Simulation summary

Q: What does r2SCAN give for C on O's site near the interface of amorphous SiO2 on amorphous InGaZnO4 (model 2) (at a depth of 4.0 Å in amorphous InGaZnO4 from interface 1) (remark: one site in one model; one charge is only metastable; the glass itself may hold the carrier; includes a wider rearrangement of the stack; an unsure charge correction; the same calculation in HSE06 missed its lab check)?
A: The transition level above valence band of amorphous InGaZnO4 (+4/-2) is 1.77 eV.

Q: What does TASK give for oxygen-vacancy–hydrogen complex near the interface of an amorphous Al2O3 film on amorphous InGaZnO4 (at a depth of 6.6 Å in amorphous InGaZnO4 from interface 2) (remark: one site in one model; a metastable level in HSE06; the glass itself may hold the carrier; the passivant doesn't stay bonded at the defect; includes a wider rearrangement of the stack; the same calculation in HSE06 missed its lab check)?
A: The transition level above valence band of amorphous InGaZnO4 (+2/+1) is 0.80 eV.

Task: estimate the TASK result for an O vacancy with added H near the interface of amorphous HfO2 on amorphous InGaZnO4 (5.7 Å into the amorphous HfO2 from interface 1) (remark: one site in one model; a metastable level in HSE06; the same calculation in HSE06 missed its lab check).
Answer: transition level above valence band of amorphous InGaZnO4 (+2/+1) 0.29 eV